Simulation summary

compound, symmetry, system, theory, remark, result
"WSi2 (C11b), (103)[010] symmetric tilt GB, Al on W site", -, "substituting for W on the boundary plane, one solute atom per 1.00 nm²", DFT-r2SCAN, not checked against measurements, "bulk-to-segregation-site energy difference for the solute, substitutional in bulk WSi2 as reference (negative = exothermic segregation) 0.12 eV"
Cl_i in low-density a-InGaZnO4 (ρ = 4.75 g/cm³), -, "at a site where it rests at charge -1 as a chloride ion, with Cl bonded to Zn at 2.25 Å, Zn at 2.67 Å, Fermi level at the conduction band minimum, against ½Cl2", DFT-HSE06, a learned potential made the glass; not checked against measurements; one site in one model, "defect formation energy, q = -1 -2.35 eV"
SiO2/GaN (polar faces), -, O atom (bonded to 2 Si at 1.64 to 1.65 Å with an angle of 142°; 6.2 Å into the amorphous SiO2 from the interface at the Ga face (0001) of GaN) in a stack, HSE06 ΔSCF, atoms' shifts narrowly missed their lab check; one small model of the interface, O 1s binding energy shift relative to the average inside the amorphous SiO2 0.16 eV
CpH adsorbed on bare Ir(111), -, "coverage 0.98 per nm², intact", rev-vdW-DF2, -, length of the shortest adsorbate-to-surface C-Ir bond 2.14 Å
SiH4 on 4H-polytype SiC(000-1) whose top C atoms each carry one H, -, "coverage 1.02 per nm², intact", r2SCAN+rVV10, -, "energy cost of deforming the surface to its adsorbed geometry 0.00 eV; distortion energy of the adsorbate, E_dist,ads 0.00 eV; adsorbate-surface interaction energy relative to the deformed fragments -0.16 eV; adsorption energy contribution from nonlocal vdW correlation -0.12 eV; change in vibrational zero-point energy (ZPE) due to adsorption 0.02 eV; maximum adsorbate vibrational wavenumber (harmonic approximation) 2237 cm^-1"
c-Si, -, "In-vacancy complex (V_Si–In_Si), in its lowest form at each charge", DD-r2SCAN, -, "(+/0) donor level above the valence band 0.37 eV; dε(+1/0)/dP, referenced to the VBM -3 meV/GPa; pressure coefficient of the depth of the (+1/0) charge transition level below the conduction band edge -14 meV/GPa"
gas-phase reaction NbF4(OH) → NbF4 + OH, -, -, PBE0-D3(BJ), -, Nb-O internuclear distance to the outgoing ligand in the undissociated reactant 1.862 Å; total Mayer-Wiberg bond order to the leaving ligand 1.06; relaxed force constant of the bond that breaks 388 N/m; atoms-in-molecules (AIM) charge on the leaving ligand in the reactant -0.51 e; vertical electronic dissociation energy (unrelaxed fragments) 487 kJ mol⁻¹
two hcp ruthenium(0001) electrodes joined by 7 hydrogen atoms per square nanometre, -, "listed from the bottom up, close-packed rows parallel", DFT-PBEsol, the same calculation in r2SCAN missed its lab check; an idealized interface, "interface-stack work of separation, weakest plane 5.02 J/m²"
amorphous indium zinc oxide with an atomic In:Zn ratio of 1:5, -, "Zn atom (bonded to 4 O; 3.83 Å from the defect) at an O vacancy (charge 0; the missing O was bonded to 4 Zn; nearest metals Zn at 1.4 Å, Zn at 1.7 Å, Zn at 2.1 Å, Zn at 2.5 Å and Zn at 3.6 Å)", DFT-r2SCAN, not checked against measurements; a learned potential made the glass; with the core hole its sign may differ, initial-state contribution to the Zn 1s binding energy shift from the average over Zn atoms in the defect-free film 1.09 eV; initial-state Zn 1s core-level binding energy shift relative to the same atom in the defect-free structure 0.14 eV
"Si0.5Ge0.5(100)-(2×1), with one Cl on each dimer atom", -, "etch step Cl2(g) → Cl (held as an anion, near the surface but with no covalent bond to it) + Cl (on the site's own Si and its neighbour Ge), with the surface's Si-Ge (the named bond) parted (the first reaction of Cl2 near the Si-Ge dimer bond of (*Ge)(*GeCl)(*Si)SiCl), 1.22 nm² cell", HSE06-D3(BJ)//r2SCAN+rVV10 with a ωB97M-V cluster correction, r2SCAN+rVV10 missed its lab check on barriers; another bond may react more easily; one random arrangement of the alloy, barrier height measured from the adsorbed state 0.93 eV; transition-state energy relative to the separated reactants 0.75 eV; reverse activation energy 0.54 eV; overall barrier (largest rise from any state to a later one) 0.93 eV
α-quartz SiO2, P3221, "Zr on Si's site, charge -1, spin 1/2, about C2 symmetry, nucleus: Zr with 4 O at 2.00 to 2.02 Å, part of the defect and with the most spin", DD-PBE0 on HSE06 geometries, "a lower, rearranged state exists", site spin magnetisation (Voronoi-cell integration) 0.678 electrons
Ruddlesden-Popper phase Sr3Ti2O7, -, "(001) film clamped to the lattice of LaNiO3, space group Ccce", HSE06 on r2SCAN+rVV10 geometries, not checked against measurements, calculated energy gap 3.68 eV
a free-standing (-101) film of 6 cation layers cut from monoclinic (P21/c) HfO2, -, bare, r2SCAN+rVV10, this method missed its lab check, "percentage change from bulk in the separation of cation layers 1 and 2 (labelled from the surface inwards, mean of upper and lower faces) -12.9 %; percentage change from bulk in the separation of cation layers 2 and 3 (labelled from the surface inwards, mean of upper and lower faces) -7.8 %; percentage change from bulk in the separation of cation layers 3 and 4 (labelled from the surface inwards, mean of upper and lower faces) 3.4 %"
Al, Fm-3m, "Si-F pair (Si on Al's site and F off-centre on a vacant Al site), 108-site supercell, 3.27 Å apart, on lattice sites 3.99 Å apart, sharing 2 host neighbours, F beside 3 Al", RPBE on rescaled r2SCAN geometries, "the same calculation in r2SCAN missed its lab check on indium's pairs in Cu and Ag; takes r2SCAN's k-mesh correction, which is too large for this functional; may include binding to the vacancy beside F", binding energy Eb (positive values indicate an attractive interaction) -0.002 eV
gas-phase dissociative electron attachment e⁻ + TaCl4(NEt2) → TaCl4 + NEt2⁻, -, -, ωB97M-V//ωB97X-D3(BJ), not checked against measurements, thermochemical threshold at 0 K 2.55 eV
RuAl intermetallic, Pm-3m, "randomly placed interstitial O atoms, 2.8 per 100 lattice sites, atoms at rest, averaged over directions", PBEsol + Kubo-Greenwood, not checked against measurements, ρ0 13.8 uOhm cm; concentration-normalised residual resistivity of the defects 4.9 μΩ cm per % of sites
formation of [Bi(NO3)(H2O)7]²⁺ from [Bi(H2O)8]³⁺ and NO3⁻ in aqueous solution with release of H2O, -, "ligand, in any protonation state: nitrate", ωB97M-V/SMD//B3LYP-D4 with no outer waters, this method missed its lab check; the method's mean absolute error on like measurements is 8.1 log units, lg K for complex formation at 25 °C 2.3; ΔG°_rxn(25 °C) -13.3 kJ mol⁻¹
gas-phase dissociative electron attachment e⁻ + InMe2(SH) → InMe2 + SH⁻, -, -, PBE0-D3(BJ)//ωB97X-D3(BJ), not checked against measurements, thermochemical threshold at 0 K 1.17 eV
gaseous AlH2(NCO)⁻, -, "doublet, anion of: dihydrido(isocyanato)aluminium", ωB97X-D3(BJ), -, r(Al-H) (center to ligand) 1.626 Å; internuclear separation R(Al–N) 1.885 Å; H–Al–H angle 113 degrees; angle H-Al-N 107 degrees
wurtzite BeO, P6_3mc, "interstitial Mg atom (Mg_i), with the pure elements as reservoirs", rev-vdW-DF2 with HSE06 band edges, a lower state may be missing; not checked against measurements, E_form (EF at midgap) 6.29 eV; ground-state defect charge for EF − EV = Eg/2 2 e
bare TiSi2 (001) substrate (C54 phase), -, "Hf atom (bonded to 4 N, and to 2 Si of the surface) of intact adsorbed Hf(NMe2)4, coverage 0.64 per nm²", r2SCAN on r2SCAN+rVV10 geometries, "the thin slab distorts; the surface is metastable, as it has a lower form", "atoms-in-molecules (AIM) charge on Hf in the ground state 2.21 e; Bader atomic charge q(Hf) in the core-hole final state, hole charge counted 1.96 e; screening electrons gained by the adsorbate with the core hole (Bader count, which overstates charge transfer) 1.00"
gas-phase dissociative ionization e⁻ + BMe2(NH3) → BMe(NH3)⁺ + CH3 + 2 e⁻, -, -, ωB97M-V//ωB97X-D3(BJ), not checked against measurements, thermochemical threshold at 0 K 9.49 eV
an isolated pair of neutral Ga and Rb atoms, -, "lowest electronic state found, relative to the separate atoms", scalar-relativistic MP2, not checked against measurements, interatomic potential energy U(r) at r = 0.4 Å 3503.0 eV; interatomic potential energy U(r) at r = 0.45 Å 2503.1 eV; interatomic potential energy U(r) at r = 0.5 Å 1829.5 eV; interatomic potential energy U(r) at r = 0.6 Å 1048.5 eV; interatomic potential energy U(r) at r = 0.7 Å 579.4 eV; interatomic potential energy U(r) at r = 0.8 Å 337.0 eV
In3AlAs4, P-43m, "Ta on Al's site, an ordered alloy", DD-RSH-CAM, "spin-orbit coupling matters here, and is left out; less sure for a partly filled d or f shell", (2+/+) double donor level above the valence band 0.47 eV; (2+/+) double donor level below the conduction band 0.68 eV; (+/0) donor level above the valence band 0.81 eV; (+/0) donor level below the conduction band 0.35 eV